Calculated properties

We ran HSE06 on Al2CS [R3m, no. 160] and found that its theoretical direct gap Eg,dir is 2.714 eV.